First-principles data

G0W0@ωB97X-D3(BJ)//ωB97X-D3(BJ) predicts that gaseous AsCl2(OtBu) (name: (tert-butoxy)dichloroarsine) has a binding energy of occupied level 1 (counted from the highest, with levels of like energy grouped) of 10.4 eV, a binding energy of occupied level 2 (counted from the highest, with levels of like energy grouped) of 10.9 eV, a binding energy of occupied level 3 (counted from the highest, with levels of like energy grouped) of 11.2 eV, a binding energy of occupied level 4 (counted from the highest, with levels of like energy grouped) of 11.3 eV, a binding energy of occupied level 5 (counted from the highest, with levels of like energy grouped) of 11.8 eV and a binding energy of occupied level 6 (counted from the highest, with levels of like energy grouped) of 12.3 eV.
r2SCAN gives zb-AlN:Dy with Dy on 25% of cation sites (zero stress, one Al36Dy12N48 special quasirandom structure (SQS)) (remark: not checked against measurements) a lattice constant a of 4.589 Å.
DD-r2SCAN predicts that a fluorine–scandium defect pair (F_O–Sc_Hf) in m-hafnium oxide (lowest-energy configuration for each charge state) (remark: the supercell may bias an open shell's anisotropy; not checked against measurements) has a slope of the formation energy with tensile biaxial strain in the (001) plane (charge -1, Fermi level at the valence band top) of -32 meV/% and a slope of the formation energy with tensile strain under uniaxial stress along [100] (charge -1, Fermi level at the valence band top) of -85 meV/%.
ωB97M-V/SMD//B3LYP-D4 gives the first transition state in the aqueous cleavage of the Si-O bond of Si(OH)3-OSi(OSiH3)3 (a cluster model of SiO2) by H3PO4 (3 further explicit waters, etchant at 1 mol/L, associative path; at this point: Si-O forms) a Si-O Wiberg bond order (bond to the leaving group) of 0.64, an intrinsic atomic orbital charge on the central Si of 1.89 e, an intrinsic atomic orbital charge on the leaving O of -1.00 e and a Si-O Wiberg bond order (forming bond) of 0.29.
r2SCAN ΔSCF on r2SCAN+rVV10 geometries predicts that a C atom (in a molecule with no bond to the surface; bonded to 3 H and O; one of 3 alike) of intact adsorbed Si(nPr)(OMe)3 on amorphous SiO2 with 4.1 Si-CH3 groups/nm² (coverage = 0.69/nm2) (remark: not checked against measurements; one small patch, and a learned potential made the glass) has a core-level C 1s binding-energy shift (relative to C bonded to 3 H and O in gaseous Si(nPr)(OMe)3, a mean over 3 such atoms) of -0.75 eV, an initial-state part of the C 1s shift (relative to C bonded to 3 H and O in gaseous Si(nPr)(OMe)3, a mean over 3 such atoms) of -0.15 eV and a final-state (screening) part of the C 1s shift (relative to C bonded to 3 H and O in gaseous Si(nPr)(OMe)3, a mean over 3 such atoms) of -0.60 eV.
HSE06-D3(BJ)//r2SCAN+rVV10 with a ωB97M-V cluster correction gives the etch step (*Ge)2(*GeH)GeBr + HF(g) → (*Ge)2GeBrF + *GeH2 (HF breaking the Ge-Ge dimer bond) on hydrogen-passivated Ge(100)-2×1 surface with one hydrogen atom on each dimer atom (1.28 nm² surface cell) (remark: r2SCAN+rVV10 missed its lab check on barriers) an activation barrier (from the adsorbed state) of 1.70 eV, a transition-state energy (relative to the separated reactants) of 1.40 eV and a reverse barrier of 1.83 eV.
r2SCAN+rVV10 gives polar orthorhombic (Pca21) Hf0.5Zr0.5O2 with Ba on 3.12% of the cation sites and compensating vacancies on 1.56% of the O sites (clamped to the polar phase's (001) plane at -3% biaxial strain, in its own lowest orientation, one quasi-random Zr16Hf15BaO63 cell) a mean Bader charge of Ba of 1.53 e, a mean Bader charge of Hf of 2.72 e, a mean Bader charge of Zr of 2.68 e and a mean Bader charge of O of -1.35 e.
ωB97M-V/SMD//B3LYP-D4 predicts that the second transition state in the aqueous cleavage of the Si-O bond of Si(OH)3-OB(OH)3⁻ (a cluster model of borosilicate glass) by HF with HCl (3 further explicit waters, etchant at 1 mol/L, its parts already together, associative path; at this point: H transfer) has a Si-O Wiberg bond order (bond to the leaving group) of 0.71, an intrinsic atomic orbital charge on the central Si of 1.92 e and an intrinsic atomic orbital charge on the leaving O of -0.90 e.
r2SCAN gives cleavage along a (01-12) plane decorated with H interstitials in rhombohedral alumina (space group R-3c, rhombohedral) (corundum phase, H areal density 4.1 nm⁻² or 1 per in-plane primitive cell, neutral supercell, cut across a 1.35 Å interlayer spacing, O termination on both sides) a largest atomic magnetic moment (at a rigid opening of 2.2 Å) of 0.28 μB and a largest atomic magnetic moment (rigidly separated, far apart) of 0.28 μB.
r2SCAN on r2SCAN+rVV10 geometries gives an N atom (in C6H16NSi; bonded to 2 C and Si, and to Al of the surface) of reacted SiH3(NiPr2) (split into C6H16NSi (on Al and N) and H (on Al)) on bare AlN(10-10) (coverage 1.08 per nm²) (remark: other products may be lower) a Bader charge of N (ground state) of -1.50 e, a Bader charge of N (with the core hole, counting its charge) of -1.33 e and an adsorbate's gain of Bader electrons with the core hole (which overstates the charge transfer) of 0.19.
r2SCAN predicts that a niobium–oxygen defect pair (Nb_Mo–O_S) in molybdenite (molybdenum disulfide) (space group P63/mmc, hexagonal) (2H polytype, at the measured lattice, charge -1, Cs symmetry, local vibrational mode: the highest of 4) has a harmonic wavenumber of 550 cm-1 and a harmonic wavenumber (¹⁸O in place of ¹⁶O at the defect's O) of 524 cm-1.
PW6B95-D3(BJ)//ωB97X-D3(BJ) predicts that the product complex of the gas-phase protolysis Al(CH3CH(CH3)O)(CH3)2 + CH3SH → Al(CH3S)(CH3)2 + CH3CH(CH3)OH (singlet) (remark: not checked against measurements) has an enthalpy at 298 K relative to the separated reactants of -58.2 kJ/mol.
r2SCAN+rVV10//rev-vdW-DF2 predicts that NH3 on the (321) surface of molybdenum precovered with 6.3 iodine atoms per nm² (surface cell area 1.11 nm²) (remark: the same calculation in rev-vdW-DF2 missed its lab check on clean surfaces) has an adsorption energy (negative if bound) of -1.15 eV and a change in adsorption energy from the clean surface (positive if weaker) of 0.14 eV.
PBEsol at r2SCAN's lattice predicts that substitutional nitrogen (N_C) in cubic carbon (space group Fd-3m, cubic) (defect charge -1, point group C3v) has a mean distance from N to 3 C neighbours (for the defect's N) of 1.443 Å.
r2SCAN gives B on C's site next to Mg on Si's site in 4H-SiC (space group P63mc) (on the quasi-cubic site of C and the quasi-cubic site of Si, net spin 2 μB at charge +1 and 1 μB at charge 0, in a metastable form at charge 0) (remark: one charge is never the lowest (negative U); such energies were too low in their lab check) a vertical emission energy if radiative (electron capture at charge +1) of 0.30 eV, a vertical photoionization energy (electron release from charge 0) of 0.97 eV, a vertical emission energy if radiative (hole capture at charge 0) of 1.63 eV and a vertical photoionization energy (hole release from charge +1) of 2.31 eV.
DLPNO-CCSD(T)/CBS//B3LYP-D4 plus ωB97M-V/SMD solvation gives the HCl-mediated splitting of the Al–O bond in the Al(OH)2(H2O)-OSi(OH)3 cluster model of aluminum silicate in aqueous media (pathway with the new ligand coordinating to the metal first, 3 additional explicit waters, preformed etchant complex at 1 mol/L) (remark: this method missed its lab check; includes the metal's uptake of water; the metal may hold too few waters; forms with a further bridge, which can be much lower, were left out) a Gibbs energy of the reactant complex relative to the separated reactants (25 °C) of -46.2 kJ/mol.
PBEsol predicts that an isolated Cu adatom on Al(111) with 25% Ag in the top layer (remark: the same calculation in r2SCAN+rVV10 missed its lab check on metal adatoms; the added element's arrangement is assumed) has an adsorption energy from the free atom (negative if bound) of -3.046 eV.
rev-vdW-DF2 gives the transition state for diffusion of Si into the Nb(110) surface (1.6 Si atoms/nm², between its most stable site on the surface and that 2.15 to 4.3 Å deep) (remark: the saddle leads to a state with a displaced host atom) a largest displacement of a host atom of 1.30 Å and a strain energy of the host lattice of 5.08 eV.
rev-vdW-DF2 gives the band of the bend of OH bonded to two La (the highest in wavenumber of 3 such; one mode per cell) at the reacting site before the step O-H* + MoO2Cl2 → O-MoO2Cl* + HCl on hydroxyl-terminated hexagonal La2O3(0001) with a surface OH density of 10.0 nm⁻² (cell area 1.2 nm²) (remark: not checked against measurements; one of several forms of this termination) an infrared intensity (per cell, field normal to the surface) of 1.3 km/mol.
r2SCAN-D4/SMD//B3LYP-D4 predicts that the H3PO4-promoted aqueous-phase hydrolysis of the Si-N linkage in the SiF3-NHSi(CH3)3 cluster representing SiCN (3 additional explicit water molecules, 1 M etchant, associative pathway, not the lowest path found) (remark: this method missed its lab check; ωB97M-V's Si-N barriers are far below those from measured etch rates) has a Gibbs energy barrier at 25 °C (largest rise from the reactants or any minimum reached first) of 53.5 kJ/mol.
r2SCAN molecular dynamics predicts that one impact of a neutral 35 eV Ar atom on clean Si(100)-p(2×2) with buckled dimers (normal incidence, aimed at a point 0.1 Å from the middle of the widest gap between the top atoms, trajectory passing 2.00 Å from a Si atom 1.4 Å below the top and 0.10 Å from a Si atom 2.7 Å below the top, slab at 0 K, depth measured down from the host's highest atom, negative above it) (remark: one trajectory, not a mean) has a kinetic energy of the projectile (at 1 fs) of 35.03 eV, a kinetic energy of the projectile (at 6 fs) of 34.98 eV, a kinetic energy of the projectile (at 11 fs) of 34.68 eV, a kinetic energy of the projectile (at 16.1 fs) of 33.51 eV, a kinetic energy of the projectile (at 21.3 fs) of 29.89 eV and a kinetic energy of the projectile (at 26.9 fs) of 21.91 eV.
r2SCAN predicts that an O atom (bonded to 2 Zr at 1.98 to 2.39 Å and 1 Ti at 1.99 Å; 2.7 Å from the defect's centre; 2.1 Å into the monoclinic ZrO2(010) from the electrode's outer plane) at Cl on N's site (in the electrode's outer plane) in a stack of monoclinic ZrO2(010) between TiN(001) electrodes with 5.5 more O per nm² (remark: one small model of the interface) has a Bader charge of O (ground state) of -1.23 e and a gain of electrons on the atom with a core hole (in the bands within about 1 eV of the Fermi level) of 0.00.
PBE0-D3(BJ)//ωB97X-D3(BJ) gives the gas-phase dissociative electron attachment e⁻ + W(CO)5(NCMe) → W(CO)4(NCMe)⁻ + CO (NCMe: acetonitrile) (remark: not checked against measurements) a thermochemical threshold energy at 0 K of 0.29 eV.
r2SCAN+rVV10 predicts that the reaction B-C + CH3OH → B-OCH3 + H-C of one molecule with one B-C bond in amorphous SiBCN with 8% H (modelled as Si28B24N54C8H10) (mean over 3 typical bonds) (remark: this method missed its lab check on reaction energies; the glass is a bond-switching model; this glass's gap and easiest reactions may be those of defects; many such bonds gave no path) has a reaction energy (from the free gas and the empty glass, negative if favourable) of 0.64 eV.
r2SCAN gives cubic indium arsenide (space group F-43m, cubic) (stretched along [221], otherwise unconstrained) a transverse strain (along [1-10], at 15% tensile strain) of -0.2 %, a transverse strain (along [1-10], at 17.5% tensile strain) of -0.1 %, a transverse strain (along [1-10], at 20% tensile strain) of 0.1 %, a transverse strain (along [1-10], at 22.5% tensile strain) of 0.3 % and a transverse strain (along [1-10], at 25% tensile strain) of 0.2 %.
LAK ΔSCF on r2SCAN geometries gives the nearest metal to an H on metal at an O vacancy holding one H (charge +1) in In-Ga-Zn oxide (amorphous, 3:1:1 metal atomic ratio) (remark: not checked against measurements; a learned potential made the glass; without the cell's charged background, about 0.2 eV higher per unit of positive charge) a core-level Zn 2p binding-energy shift (relative to its element's mean in the defect-free film, mean over 6 sites where that is Zn) of 0.29 eV, a core-level Zn 2p binding-energy shift (relative to its element's mean in the defect-free film, lowest of 6 sites where that is Zn) of 0.02 eV and a core-level Zn 2p binding-energy shift (relative to its element's mean in the defect-free film, highest of 6 sites where that is Zn) of 0.59 eV.
r2SCAN predicts that a free-standing 1.52 nm diameter [111] nanowire of Ir (space group Fm-3m) (85 atoms per repeat) (remark: this method missed its lab check on elements' work functions) has a work function of 4.90 eV.
harmonic transition-state theory on rev-vdW-DF2 gives CHC* → CH* + C* over the Mo/Si-terminated tetragonal MoSi2(110) surface (remark: this method missed its lab check on barriers) a log10 of the forward rate constant in s⁻¹ (200 °C) of 0.9, a log10 of the forward rate constant in s⁻¹ (300 °C) of 3.0, a log10 of the forward rate constant in s⁻¹ (400 °C) of 4.5 and a log10 of the backward rate constant in s⁻¹ (300 °C, per site at unit coverages) of -5.3.
r2SCAN gives a Zn atom (bonded to 4 O; 2.90 Å from the defect) at an O vacancy holding one H (charge +1; as H on metal; the missing O was bonded to 2 In and 1 Zn; nearest metals In at 2.0 Å, Zn at 2.1 Å, In at 2.1 Å, Zn at 2.9 Å and Ga at 3.6 Å) in In-Ga-Zn oxide (amorphous, 2:1:2 metal atomic ratio) (remark: such values missed their lab check; a learned potential made the glass) a quadrupole coupling C_Q of ⁶⁷Zn of 14.4 MHz and a field-gradient asymmetry η of 0.74.
RPBE//rev-vdW-DF2 predicts that the reaction RuOF4* → RuOF3* + F* on Ru(0001) precovered with 5.9 CH3 per nm² (1.02 nm² cell) (remark: the saddle has no imaginary mode on a rigid slab; any barrier to entering the layer is left out) has an energy of the transition state relative to the gas-phase reactant of -1.91 eV.
binary-encounter-Bethe (BEB) theory on G0W0 levels//ωB97X-D3(BJ) predicts that gaseous MnO2F (name: fluorodioxomanganese) (remark: not checked against measurements; a ground state's spin is unsure) has a peak total electron-impact ionization cross section of 7.30 Å² and an electron energy at the peak of the ionization cross section of 111 eV.
rev-vdW-DF2 gives Al(C2H5)3 adsorbed on θ-CuAl2(101) (Al/Cu-terminated) (remark: this method missed its lab check on binding energies; some starts fell apart, so it may be short-lived) a harmonic free energy of adsorption at 10 Pa (200 °C) of 0.21 eV, a harmonic free energy of adsorption at 10 Pa (300 °C) of 0.49 eV and a harmonic free energy of adsorption at 10 Pa (400 °C) of 0.77 eV.